Simulation summary

Task: estimate the r2SCAN result for PtNi3Ge2Si2 (space group Pm).
Answer: mean Pt-site bond distance (CN = 10) 2.611 Å

Task: estimate the r2SCAN result for Fe2Pt4SeS3 (space group #8).
Answer: mean Pt-site bond distance (CN = 10) 2.799 Å

Q: What does r2SCAN give for PtPd3Ge4 (space group #6)?
A: The mean Pt-site bond distance (CN = 10) is 2.741 Å.